First-principles data

hydroxylated monoclinic ZrO2(-111), with 4.5 bridging OH per nm², S atom (bonded to H and C, and to Zr of the surface; donating an H bond to O) of intact adsorbed EtSH, coverage 0.75 per nm² by HSE06 ΔSCF on r²SCAN+rVV10 geometries (remark: not checked against measurements; at best metastable, as a reacted form is lower) → S 2p3/2 core-electron binding energy shift (ΔCEBE) relative to S bonded to H and C in the free ethanethiol molecule -0.97 eV
low quartz (silica), sulfur–sodium complex ($\mathrm{S_{O}}$–$\mathrm{Na_{i}}$), charge -1, atom: S with 1 Si at 1.99 Å and 1 Na at 2.54 Å, part of the defect by r²SCAN ΔSCF (remark: such values missed their lab check, which had only other elements) → S 2p core-level shift with respect to S_O in the 0 charge state -2.84 eV, initial-state S 2p binding-energy shift with respect to the S_O defect with charge 0 -2.73 eV, final-state contribution to the S 2p core-level shift relative to S on the O site in charge state 0 -0.11 eV
Cu (Fm-3m), dissolved Ti by optB86b-vdW on r²SCAN geometries (remark: the same calculation in r2SCAN missed its lab check on differences between solutes) → activation energy for vacancy-mediated diffusion at equilibrium, referenced to the most stable site 1.77 eV
cubic yttrium oxide, lead substituting for yttrium, 8a site, CN = 6 (O), d$_{avg}$ = 2.28 Å by G0W0 from r²SCAN + r²SCAN relaxation energies (remark: spin-orbit coupling matters here, and is left out; the host's gap may be too narrow; not converged with the cell's size; not checked against measurements) → (1+/1-) defect level above the top of the valence band 2.73 eV
amorphous InGaZnO$_4$ generated with a cooling rate of 270 K/ps, Ga atom (bonded to 4 O; 2.56 Å from the defect) at an O vacancy holding one H (charge +1; as H on metal; the missing O was bonded to 2 In and 2 Ga; nearest metals Ga at 1.9 Å, In at 2.2 Å, Ga at 2.6 Å, In at 2.8 Å and In at 3.5 Å) by LAK on r²SCAN geometries (remark: such values missed their lab check; a learned potential made the glass) → ⁷¹Ga NMR quadrupolar coupling parameter C_Q 31.6 MHz
Pb adatom on free-standing graphene with a H-passivated six-atom pore (one ring missing), one H on each of the 6 rim atoms by RPBE on r²SCAN+rVV10 geometries (remark: the same calculation in r2SCAN+rVV10 missed its lab check) → depth of the deepest binding site below the free-atom energy (positive if bound) 0.53 eV, relative energy of the permeation transition state (reference: isolated atom) 1.43 eV, energy at the most stable site relative to an adatom on the pristine sheet -0.56 eV, energy difference between the penetration transition state and an adatom on the pristine sheet, positive if the transition state is higher 1.41 eV
B-tantalum pentoxide, gadolinium substituting for tantalum by r2SCAN meta-GGA → non-4f unpaired-electron count for net charge 0 0.0, non-4f unpaired-electron count for net charge -1 1, non-4f unpaired-electron count for net charge -2 0.0
one Rh atom on free-standing monolayer 1H-MoS2 with one Mo vacancy by r²SCAN+rVV10 (remark: this method missed its lab check) → depth of the deepest binding site below the free-atom energy (positive if bound) 9.26 eV, relative energy of the permeation transition state (reference: isolated atom) -5.58 eV, adsorption energy at the most stable site relative to bulk Rh, negative if more stable than the bulk -3.47 eV, transition-state energy of through-layer migration, bulk rhodium as reference 0.21 eV, energy at the most stable site relative to an adatom on the pristine sheet -6.28 eV, energy difference between the penetration transition state and an adatom on the pristine sheet, positive if the transition state is higher -2.60 eV
near-interface N dangling bond back-bonded to two Si for Si$_3$N$_4$ on Si(001), 1.6 Å into the amorphous Si3N4 from interface 2, total charge 0, reaction: N• + H2 → N-H + H by r²SCAN+rVV10 + transition-state theory with a kT/h prefactor (remark: one path at one site in one model; the bonds that change differ from those named; the released atom ends up bonded, not free; a carrier stays in the bands, so the reacting atoms have another charge; not checked against measurements) → log₁₀ of the forward reaction rate (s⁻¹) including zero-point energy at 125 °C 10.9, log₁₀ of the forward reaction rate (s⁻¹) including zero-point energy at 400 °C 11.9, decadic logarithm of the ZPVE-corrected rate constant of the reverse reaction in s⁻¹ at 125 °C 7.6, decadic logarithm of the ZPVE-corrected rate constant of the reverse reaction in s⁻¹ at 400 °C 10.0
adsorbate-free Ir(111), C atom (in C9H15Pt; bonded to 3 H and Pt; C-Pt 2.04 Å; one of 2 alike) of the adsorbed product of the step Pt(MeCp)Me3 → C9H15Pt* + H* (Pt(MeCp)Me3 dissociates at a C-H bond of the ring's methyl), surface coverage 0.98 nm⁻² by r²SCAN ΔSCF on r²SCAN+rVV10 geometries (remark: not checked against measurements; the product may have lower forms; a charge-transfer final state, so the main line may lie higher) → shift in carbon 1s binding energy from that of carbon bonded to 3 H and Pt in gaseous trimethyl(methylcyclopentadienyl)platinum(IV), after addition of the adsorbate-free surface's work function 0.46 eV, final-state (screening) part of the C 1s shift (relative to C bonded to 3 H and Pt in gaseous Pt(MeCp)Me3, after adding the adsorbate-free surface's work function) -2.23 eV
a single Mo adatom on W(110) under 3% of biaxial tension by transition-state theory on PBEsol with r²SCAN+rVV10's prefactor (remark: not checked against measurements) → hopping rate per path in the easiest direction at 25 °C 0.0053 s⁻¹, hopping rate per path in the easiest direction at 100 °C 4.4 s⁻¹, hopping rate per path in the easiest direction at 250 °C 9600 s⁻¹, hopping rate per path in the easiest direction at 400 °C 670000 s⁻¹
Hf5Ge3 (P63/mcm), r2SCAN structure by PBEsol + Boltzmann transport with a constant relaxation time (remark: the same calculation in r2SCAN missed its lab check on Hall coefficients for a constant mean free path) → 295 K ordinary Hall coeff. (low field, B along a, − for electrons, + for holes) -2.10 ×10⁻¹⁰ m³/C, low-field ordinary Hall coefficient R$_H$ at 295 K for B ∥ c 8.99 ×10⁻¹⁰ m³/C, ordinary Hall effect (OHE) coefficient averaged over orientations at 295 K (weak field, negative for electrons) 1.60 ×10⁻¹⁰ m³/C